Task: estimate the transition-state theory on ωB97M-V//r2SCAN+rVV10 result for the reaction [C4H12NSi]* + Mo(MeCp)(CO)2(NO) → [C4H12NSi]Mo(MeCp)(CO)(NO)* + CO (Mo(MeCp)(CO)2(NO) = dicarbonyl(methylcyclopentadienyl)(nitrosyl)molybdenum) at a full inhibitor layer of bis(dimethylamino)dimethylsilane (bound by SiMe2(NMe2)2 + H* → SiC4H12N* + C2H7N; 2.1 per nm²), less one molecule per cell, on amorphous SiO2 with 4.1 OH per nm² (1.45 nm² cell, gas at 10 Pa) (remark: not checked against measurements; an unconfirmed saddle; one patch of a glass that a learned potential made; the reference layer relaxed to a lower form; the slab has a lower form; with estimated vibrations).
Answer: log10 of the rate constant of the reaction from the adsorbed state in s⁻¹ (250 °C) -8.7

Q: What does transition-state theory on HSE06-D3(BJ)//r2SCAN+rVV10 give for the reaction MoCl5 → MoCl4* + Cl* at a full inhibitor layer of butanethiol (bound by BuSH + F* → C4H9S* + HF; 4.2 per nm²), less one molecule per cell, on amorphous HfO2 with 6.7 F per nm² (1.19 nm² cell, gas at 10 Pa) (remark: not checked against measurements; one patch of a glass that a learned potential made; the slab has a lower form; with estimated vibrations)?
A: The log10 of the rate constant of the reaction from the adsorbed state in s⁻¹ (400 °C) is 3.3.